Computed values

Formula	Space group	Case	Functional	Remark	Defect formation enthalpy ΔH_f [eV]
GaSc5N6	No. 6	neutral nitrogen vacancy (site 5 of 6), 24-atom cell, from the pure elements	DFT-LDA	doubtful: it includes the strain energy of another functional's geometry	3.4